r²SCAN with a full core hole gives an O atom (neighbours Zn at 1.89 Å (which has 4 O), Zn at 2.03 Å (4 O), Zn at 2.04 Å (3 O), In at 2.45 Å (6 O); 2.59 Å from the defect) at an O vacancy (charge 0; the missing O was bonded to 1 In and 3 Zn; nearest metals Zn at 1.6 Å, Zn at 1.8 Å, In at 1.9 Å, Zn at 2.5 Å and Ga at 3.3 Å) in a-InGaZnO₄ (1 eV broadening, energy scale calibrated to ZnO's measured peak) (remark: not checked against measurements; a learned potential made the glass) an O K-edge XAS peak cross-section (1st of 2 peaks) of 1.02 Mb and an O K-edge XANES peak height (absolute cross section, 2nd of 2 peaks) of 0.75 Mb.

r²SCAN + transition-state theory with r²SCAN vibrations gives titanium monosilicide [Pnma, orthorhombic] (stoichiometric crystal) (remark: this method missed its lab check on diffusion in compounds; leaves out a mechanism that could be faster; a lower path may exist) a local Arrhenius slope at 300 °C, as an activation energy, of the net-transport (not tracer) diffusivity of Si in the a direction of 5.12 eV, a log₁₀(Da / cm² s⁻¹) for net Si transport at 100 °C (non-tracer) of -68.5, a log₁₀(Da / cm² s⁻¹) for net Si transport at 300 °C (non-tracer) of -44.4, a log₁₀(Da / cm² s⁻¹) for net Si transport at 400 °C (non-tracer) of -37.7, a pre-exponential term D0 of Si diffusion along [100] (net transport, not tracer) of 4 cm²/s and an activation volume of the non-tracer, net-transport diffusivity of Si in the [100] direction of 0.44 atomic volumes.

DD-RSH-CAM gives the B_Si defect in disilicon dinitride oxide [Cmc2₁, orthorhombic] (remark: a lower state may be missing; a further charge may be stable; this method missed its lab check) a most positive stable charge state of 1 e and a minimum stable charge state of -1 e.

optB88-vdW on rev-vdW-DF2 geometries predicts that an ordered monolayer of the carboxylic acid C9H18O2 (R-COOH → RCOO* + H*, R = octyl, H* on a surface anion) on bare anatase TiO2(101) (2.58 molecules per nm², 1 per cell) (remark: this kind of calculation missed its lab check; such changes were mostly too negative) has a work function change upon coating (vacuum level shift, no band bending) of -1.34 eV.

PBEsol ΔSCF on r²SCAN+rVV10 geometries gives an O atom (in C5H7O2; bonded to C, and to 3 Mo of the surface; one of 2 alike) of reacted acetylacetone (enol) (split into C5H7O2 (on Mo) and H (on Mo)) on p(2×1)-O/Mo(110) (0.5 ML, threefold hollow) (coverage 0.89 per nm²) (remark: not checked against measurements; other products may be lower) a core-level O 1s binding-energy shift (relative to O bonded to C in gaseous Hacac, after adding the adsorbate-free surface's work function) of 0.29 eV.

DFT (LDA) predicts that a 5-layer stack of H-MoTe2 in AbA BcB AbA BcB AbA stacking (sites lettered from the bottom, anions in capitals) (remark: not checked against measurements) has a valence band edge Ev relative to the vacuum above the top surface of -4.960 eV and a conduction band edge Ec relative to the vacuum level on the upper side of -4.184 eV.

r²SCAN+rVV10 predicts that a single Cu adatom on Cu(111) with a 3:1 Cu:Sn mixed surface layer (remark: the added element's arrangement is assumed) has a distance to the closest Cu atom at the transition state for the easiest surface hop of 2.22 Å, a height above the topmost atom of the clean surface at the saddle point of the lowest-barrier hop of 1.28 Å, a Bader charge in the transition state (TS) of the easiest hop of 0.08 e and an abs(ms) of the adatom from Hirshfeld partitioning, saddle point of the lowest-barrier hop of 0.00 Bohr magnetons.

PBEsol ΔSCF on r²SCAN geometries gives the (C_O–C_O) defect complex in sapphire (aluminum oxide) (charge +2, atom: Al with 4 O at 1.73 to 2.16 Å and 2 C at 2.06 to 2.07 Å, 2.1 Å from the defect) (remark: such values missed their lab check, which had only other elements) a ΔEB(Al 2p) relative to the perfect crystal of 0.97 eV.

r²SCAN+rVV10 predicts that a 5-layer stack of MoS2 in AbA BcB CaC BcB CaC stacking (sites lettered from the bottom, anions in capitals) (remark: not checked against measurements) has a VBM at Γ relative to the vacuum level above of -5.545 eV, a fraction of the VBM state localized on layer 1 from the bottom of 3 %, a fraction of the VBM state localized on layer 2 from the bottom of 22 %, a fraction of the VBM state localized on layer 3 from the bottom of 42 %, a fraction of the VBM state localized on layer 4 from the bottom of 27 % and a fraction of the VBM state localized on layer 5 from the bottom of 6 %.

RPBE predicts that ruthenium aluminide [Pm3̄m, cubic] (in tension along [100], other stresses relaxed) has a σ_true (tension, ε = 1%) of 2.03 GPa, a σ_true (tension, ε = 2.5%) of 4.90 GPa, a σ_true (tension, ε = 5%) of 9.25 GPa, a σ_true (tension, ε = 7.5%) of 13.1 GPa, a σ_true (tension, ε = 10%) of 16.4 GPa and a σ_true (tension, ε = 12.5%) of 19.2 GPa.

DFT-r2SCAN predicts that the bound S–vacancy pair, with the vacancy on the Ir site, in IrAl [Pm3̄m, cubic] (S next to 8 Al and 1 Ir) (remark: not checked against measurements; the real crystal is probably full of vacancies, unlike this ideal one; the small cell strains the interstitial, raising its energy) has an interstitial S–vacancy binding energy without zero-point correction (positive = attractive) of 3.69 eV and an interstitial S–vacancy binding energy including zero-point energy (positive = attractive) of 3.73 eV.

DFT-r2SCAN gives a Si dangling bond (backed by two Si and one Ge) near the interface of HfO2/SiO2 on Si0.5Ge0.5(001) strained to Si (0.6 Å into the Si0.5Ge0.5 from interface 1, the upper (001) face of Si0.5Ge0.5 against SiO2) (remark: one site in one model; shallow levels aren't counted) a q(EF = E_VBM), Si₀.₅Ge₀.₅ of 0.00 e and a stable charge state at the CBM of Si₀.₅Ge₀.₅ of -1 e.